First-principles data

rhombohedral ClF6K (No. 148), +0.75% uniaxial strain along [11-20] by DFT (r2SCAN) => static dielectric constant 11.3
chalcopyrite cadmium silicon arsenide (No. 122) by hybrid DFT (HSE06) (remark: without LO-TO splitting) => highest phonon wavenumber at q = 0 (without LO–TO splitting) 395 1/cm
gray antimony (Sb), -1% biaxial strain in the (11-20) plane by DFT (LDA) => lowest zone-centre optic mode frequency (negative when imaginary) 93.37 1/cm
WO3 (P-421m), -1.5% biaxial strain in the (001) plane by DFT-PBEsol (remark: doubtful: the cell's symmetry or starting geometry may have kept it from a lower structure) => ΔE vs. the undeformed cell 6.747 meV atom⁻¹, mean in-plane stress (negative in compression) -3.261 GPa
tetragonal Ti3W5 (No. 119) by DFT (r2SCAN) => density ρ 13.87 g/cm3, avg. NN distance rNN 2.715 Å, lattice constant a 4.493 Å, c-axis lattice parameter 12.61 Å, mean bond length between the Ti site and its 8 nearest neighbours 2.749 Å
monoclinic Cu2InO4Sc (No. 10) by vdW-DF-C09 => formation energy from the elements -1.88 eV/atom
hexagonal NbC (niobium monocarbide) (No. 189) by PBEsol+DMFT => calculated band gap Eg 0.00 eV; vs experimental value: NbC (phase not stated): band gap = 0 eV (a metal, no gap)
ZrSi2C3 (Imm2) by DFT-PBEsol (remark: without LO-TO splitting) => highest phonon wavenumber at q = 0 (without LO–TO splitting) 790 1/cm
Be2AuGaSe4 (I-42m) by MACE-MPA-0+D3(BJ) (machine-learned potential) (remark: without LO-TO splitting) => highest phonon wavenumber at q = 0 (without LO–TO splitting) 468 1/cm
monoclinic NbO7Sn2Ta (No. 8) by DFT-PBEsol => static dielectric constant 40.7
rhombohedral Br2Pb2S (No. 166) by rVV10 => me* 0.28 mₑ
TlRbBi2S4 (C2) by DFT-PBEsol => V/N 29.7 Å3/atom